Computed values

Pb$_5$Se$_6$ [C2/m, No. 12]
functional: HSE
theoretical band gap: 0.00 eV

ordered Ag$_2$GeS$_2$Te$_{0.5}$Se$_{0.5}$ [Cm, No. 8], (001) in-plane biaxial strain of +1%
functional: AM05
theoretical band gap: 0.47 eV

Cu$_7$Pb [I4/mmm, No. 139]
functional: GGA-PBEsol
theoretical band gap: 0.00 eV

ZnGa2SiO6 [P-6m2], at 8 GPa
functional: HSE
theoretical band gap: 0.38 eV

PbO2 [Pnma], -0.75% biaxial strain in the (010) plane
functional: r²SCAN
theoretical band gap: 0.00 eV
observed: unstrained PbO2 (β, P42/mnm): optical gap = 1.7 eV

La2OsRhSi4 [Amm2], +1% uniaxial strain along [100]
functional: GGA-PBEsol
theoretical band gap: 0.00 eV

RuO$_4$ [C2/c, No. 15], +0.75% uniaxial deformation along [100]
functional: HSE06+D3(BJ)
theoretical band gap: 3.50 eV

InSe [Pm$\bar{3}$m, No. 221], same cell size and shape as InTe
functional: HSE
theoretical band gap: 0.00 eV
observed: unstrained InSe (ε and β): band gap = 1.25 eV (298 K, direct, approximate)

ZrPtSe$_2$Te$_2$ [P$\bar{3}$m1, No. 164]
functional: r²SCAN+rVV10
theoretical band gap: 0.00 eV

TaTiCo$_3$Cu [R3m, No. 160], +2.4% uniaxial deformation along [0001], cell otherwise fixed
functional: HSE
theoretical band gap: 0.00 eV

ZrAuGa [P63/mmc]
functional: HSE
theoretical band gap: 0.00 eV

Au$_3$BiTe$_4$ [C2/m, No. 12], same cell size and shape as Ag$_3$BiTe$_4$
functional: HSE
theoretical band gap: 0.00 eV

NaCl-type SnP
functional: HSE
theoretical band gap: 0.00 eV

Nb4Ag [Fmmm]
functional: BEEF-vdW
theoretical band gap: 0.00 eV

AgHgInTe3 [P1], Cm order with 71% unlike pairs
functional: HSE
theoretical band gap: 0.41 eV

CuSnO$_2$ [C2/m, No. 12], (010) in-plane biaxial strain of -4.5%
functional: GW (G₀W₀@r²SCAN)
theoretical band gap: 1.87 eV

HfTaO$_4$ [C2/m, No. 12]
functional: GGA-PBEsol
remark: doubtful: a missing or small moment may come from starting with too little spin, or none
theoretical band gap: 0.00 eV

C$_8$H$_4$Cr$_2$S$_8$P$_2$ [Cmce, No. 64]
functional: r²SCAN
theoretical band gap: 1.40 eV

CeSn [P63/mmc]
functional: HSE03
theoretical band gap: 0.00 eV

Na2HgMnCl6 [R3], spins alternating (0001) planes
functional: GGA-PBEsol
theoretical band gap: 1.08 eV

BiInF6 [R-3]
functional: revPBE0
theoretical band gap: 6.60 eV

SrEu$_4$Ag$_5$ [P4/mmm, No. 123]
functional: HSE
theoretical band gap: 0.00 eV

ZnIn$_2$SnN$_4$ [Pm, No. 6], same cell size and shape as ZnGa$_2$SnN$_4$
functional: SOGGA11
theoretical band gap: 0.00 eV

alpha-NiMoO$_4$
functional: B3PW91
theoretical band gap: 4.30 eV
observed: optical gap = 2.81 eV (powder, UV-Vis diffuse reflectance)

ordered FrNa$_{0.5}$Li$_{0.5}$Se [P$\bar{4}$m2, No. 115], +3% uniaxial deformation along [100]
functional: sX-LDA
theoretical band gap: 2.15 eV

Ga$_2$Al$_6$N$_6$AsP [Cm, No. 8]
functional: r²SCAN
theoretical band gap: 0.00 eV

MnAu$_2$Ag$_6$ [P$\bar{1}$, No. 2], +2% uniaxial deformation along [100]
functional: PBEsol+DMFT
theoretical band gap: 0.00 eV

MnRh$_2$WO$_8$ [Cmmm, No. 65]
functional: HSE
theoretical band gap: 0.00 eV

MoRu$_6$Co$_3$ [P3m1, No. 156], (10$\bar{1}$0) in-plane biaxial strain of +2%
functional: HSE
theoretical band gap: 0.00 eV

RhPdNi2Ge2 [P4mm], +1.5% uniaxial strain along [100], other dimensions held
functional: GGA-PBEsol
theoretical band gap: 0.00 eV

CaTiIrGa [F$\bar{4}$3m, No. 216]
functional: r²SCAN0
theoretical band gap: 2.07 eV

Mn$_4$PdPtNi$_4$ [P4/m, No. 83]
functional: AM05
theoretical band gap: 0.00 eV